B₃Na₃O₁₆Si₅ (P6₃, #173), element: Na
functional: GGA-PBEsol
binding energy of the most weakly bound Na atom: 4.86 eV
extraction voltage of the most weakly bound Na atom: 4.86 V
volume occupied by the most loosely bound sodium atom: -3.0 Å3
change in total magnetic moment of the cell on removing one Na atom: 1 μ_B
V_onset for Na extraction: 4.86 V